Q: What does r²SCAN+rVV10 give for non-crystalline In<sub>0.12</sub>As<sub>0.26</sub>Te<sub>0.62</sub> (remark: a learned potential made the glass)?
A: The dens. is 5.554 g/cm3, the Young's modulus (Y) is 21.591 GPa, the average coordination number is 2.767, the mean bond distance is 2.752 Å and the E<sub>form</sub> is -0.012 eV atom⁻¹.

Q: What does r²SCAN+rVV10 give for non-crystalline Ge<sub>0.1</sub>As<sub>0.15</sub>Se<sub>0.69</sub>S<sub>0.06</sub> (remark: a learned potential made the glass)?
A: The dens. is 4.148 g/cm3, the Young's modulus (Y) is 13.740 GPa, the average coordination number is 2.350, the mean bond distance is 2.376 Å and the E<sub>form</sub> is -0.060 eV atom⁻¹.

Task: estimate the r²SCAN+rVV10 result for amorphous As23Te68S9 (remark: a learned potential made the glass).
Answer: dens. 5.308 g/cm3, Young's modulus (Y) 19.138 GPa, average coordination number 2.363, mean bond distance 2.678 Å and E<sub>form</sub> 0.097 eV atom⁻¹

Task: estimate the DFT (r2SCAN) result for a-Fe<sub>0.68</sub>B<sub>0.32</sub> (remark: a learned potential made the glass).
Answer: mass density ρ<sub>m</sub> 7.11 g/cm3

Task: estimate the r²SCAN+rVV10 result for amorphous Sb33Ge14Se53 (remark: a learned potential made the glass).
Answer: mass density ρ<sub>m</sub> 5.06 g/cm3

Q: What does r²SCAN+rVV10 give for non-crystalline La<sub>0.54</sub>Ti<sub>0.46</sub>O<sub>1.73</sub> (remark: a learned potential made the glass)?
A: The mass density ρ<sub>m</sub> is 5.34 g/cm3.

Q: What does r²SCAN+rVV10 give for non-crystalline In<sub>0.12</sub>Ge<sub>0.23</sub>Se<sub>0.65</sub> (remark: a learned potential made the glass)?
A: The dens. is 4.546 g/cm3, the Young's modulus (Y) is 19.777 GPa, the average coordination number is 2.867, the mean bond distance is 2.474 Å and the E<sub>form</sub> is -0.305 eV atom⁻¹.

Task: estimate the r²SCAN+rVV10 result for non-crystalline Hf<sub>0.55</sub>Ta<sub>0.38</sub>Si<sub>0.07</sub>O<sub>2.19</sub> (remark: a learned potential made the glass).
Answer: dens. 8.260 g/cm3, Young's modulus (Y) 116.431 GPa, mean number of nearest neighbours around a cation 5.984, mean bond distance 2.035 Å and E<sub>form</sub> -3.377 eV atom⁻¹